First-principles data

We ran DFT-PBEsol on Co5NiGe3 (space group P63/mcm) (P = 6 GPa) and found that its density of states within about 0.4 eV of the Fermi level is 1.036 states/eV per atom, its spin polarisation near the Fermi level is -13.98 % and its largest spin moment on one atom is 0.428 μB.

When BiSc8SbTe6 (space group Fmm2) (ε_[010] = +1%, uniaxial) is calculated with DFT-HSE06, the density of states within about 0.4 eV of the Fermi level is 0.454 states/eV per atom.

When AlIrO4 (space group I41md) is calculated with AM05, the density of states within about 0.4 eV of the Fermi level is 0.342 states/eV per atom.

When Ir3Fe2 (space group C2/m) (↑↑ spin arrangement) is calculated with DFT-PBEsol, the density of states within about 0.4 eV of the Fermi level is 1.134 states/eV per atom, the spin polarisation near the Fermi level is 1.06 % and the largest spin moment on one atom is 2.317 μB.

When Ca2LaYGa4Si4 (space group C2/m) is calculated with DFT-PBEsol, the density of states within about 0.4 eV of the Fermi level is 0.357 states/eV per atom, the shear modulus (Hill average) is 44.94 GPa, the Young's modulus (Hill average) is 109.2 GPa, the Poisson's ratio (Hill average) is 0.215, the longitudinal speed of sound in a polycrystal is 5.154 km/s and the transverse speed of sound in a polycrystal is 3.105 km/s.

We ran DFT-PBEsol on Al4Co4NbTaTi2 (space group Cm) (under biaxial strain of -1.5% in the (001) plane) and found that its density of states within about 0.4 eV of the Fermi level is 0.629 states/eV per atom, its energy relative to the unstrained cell is 5.203 meV/atom and its mean in-plane stress, positive in tension is -4.097 GPa.

We ran SCAN on TiHf3C2S2 (space group P-6m2) and found that its density of states within about 0.4 eV of the Fermi level is 0.230 states/eV per atom.

We ran DFT-HSE06 on Co3U (space group R-3m) (under biaxial strain of +1.5% in the (0001) plane) and found that its density of states within about 0.4 eV of the Fermi level is 0.763 states/eV per atom.

We ran DFT-PBEsol on VCo3 (space group P63/mmc) (-1.5% biaxial strain in the (0001) plane) (remark: doubtful: the average over energy may be far from the value at the Fermi level itself, and can even change the other way) and found that its density of states within about 0.4 eV of the Fermi level is 0.981 states/eV per atom.

We ran r2SCAN+rVV10 on PbSnPd6In4 (space group C2/m) and found that its density of states within about 0.4 eV of the Fermi level is 0.290 states/eV per atom.

We ran DFT-HSE06 on C14 Cr2Ti (space group P63/mmc) and found that its density of states within about 0.4 eV of the Fermi level is 0.436 states/eV per atom.

When Pd3LiSr3 (space group Cmcm) ([010], [100] shear strain component = +5.4%) is calculated with r2SCAN+SOC, the density of states within about 0.4 eV of the Fermi level is 0.406 states/eV per atom.

We ran DFT-r2SCAN on HgSn3Pb2Te6 (space group C2/m) (-2.4% [010] uniaxial strain, lateral dimensions fixed) and found that its density of states within about 0.4 eV of the Fermi level is 0.275 states/eV per atom and its uniaxial stress, positive in tension is -2.003 GPa.

We ran HSE06+D3(BJ) on NbMo3Se6Te2 (space group P3m1) (-0.8% biaxial strain in the (0001) plane) (remark: doubtful: the average over energy may be far from the value at the Fermi level itself, and can even change the other way) and found that its density of states within about 0.4 eV of the Fermi level is 0.200 states/eV per atom.

We ran DFT-r2SCAN on Ru2ZrSi3 (space group I4/mmm) and found that its density of states within about 0.4 eV of the Fermi level is 0.616 states/eV per atom.

We ran DFT-r2SCAN on LaSrO4 (space group C2/m) (C2/m-type order, 64% pairs of dissimilar atoms) and found that its density of states within about 0.4 eV of the Fermi level is 0.944 states/eV per atom and its energy relative to the Cm order is -6.489 meV/atom.

We ran DFT-PBEsol on Ru3Mg2O8 (space group C2/m) (remark: doubtful) and found that its density of states within about 0.4 eV of the Fermi level is 0.569 states/eV per atom, its spin polarisation near the Fermi level is -27.82 % and its largest spin moment on one atom is 1.059 μB.

When LuGa3 (space group Pm-3m) (on the lattice of UGa3) is calculated with r2SCAN+SOC, the density of states within about 0.4 eV of the Fermi level is 0.374 states/eV per atom.

We ran vdW-DF-cx on PtPdY3La2 (space group P-1) (under biaxial strain of -0.75% in the (001) plane) and found that its density of states within about 0.4 eV of the Fermi level is 1.177 states/eV per atom.

We ran DFT-r2SCAN on Tl2WMoO8 (space group Immm) and found that its density of states within about 0.4 eV of the Fermi level is 0.296 states/eV per atom.

We ran TM on Sn3Si5C6Ge2 (space group P3m1) (under biaxial strain of +0.8% in the (0001) plane) and found that its density of states within about 0.4 eV of the Fermi level is 0.130 states/eV per atom.

When FeCaSrBaO6 (space group P42/mmc) is calculated with r2SCAN+rVV10, the density of states within about 0.4 eV of the Fermi level is 0.360 states/eV per atom, the spin polarisation near the Fermi level is -87.28 % and the largest spin moment on one atom is 2.398 μB.

We ran r2SCAN+D3(BJ)-ATM on Zn6TiLu5 (space group Immm) and found that its density of states within about 0.4 eV of the Fermi level is 0.597 states/eV per atom, its spin polarisation near the Fermi level is 0.02 % and its largest spin moment on one atom is 1.258 μB.

When V2MnPd9 (space group P4/mmm) is calculated with DFT (LDA), the density of states within about 0.4 eV of the Fermi level is 0.949 states/eV per atom, the spin polarisation near the Fermi level is 39.65 % and the largest spin moment on one atom is 3.822 μB.

We ran rev-vdW-DF2 on InHBrI (space group P3m1) and found that its density of states within about 0.4 eV of the Fermi level is 0.474 states/eV per atom.

When CoPdZnO4 (space group Imma) is calculated with BEEF-vdW, the density of states within about 0.4 eV of the Fermi level is 0.377 states/eV per atom.

We ran OFR2 on Pt11Ti5 (space group P4mm) (with the lattice vectors of Ti5Al11) and found that its density of states within about 0.4 eV of the Fermi level is 0.646 states/eV per atom.

We ran r2SCAN-L on Al6Mn (space group Cmcm) (ε_[010] = -2.4%, uniaxial) and found that its density of states within about 0.4 eV of the Fermi level is 0.317 states/eV per atom.

When TiRuSi (space group Pnma) (-2% uniaxial strain along [010]) is calculated with DFT-HSE06 (remark: doubtful: the average over energy may be far from the value at the Fermi level itself, and can even change the other way), the density of states within about 0.4 eV of the Fermi level is 0.176 states/eV per atom.

We ran DFT-r2SCAN on Pd5Co (space group P-62m) (moments aligned ↑↑↓) and found that its density of states within about 0.4 eV of the Fermi level is 1.166 states/eV per atom, its spin polarisation near the Fermi level is -20.76 %, its largest spin moment on one atom is 2.467 μB and its energy relative to the parallel start is 85.92 meV per Co atom.

When Ni2FeB (space group Pnma) is calculated with DFT-r2SCAN, the density of states within about 0.4 eV of the Fermi level is 0.592 states/eV per atom, the spin polarisation near the Fermi level is -43.36 % and the largest spin moment on one atom is 2.774 μB.

We ran MVS on Sn2CuPd9 (space group P4/mmm) and found that its density of states within about 0.4 eV of the Fermi level is 0.710 states/eV per atom.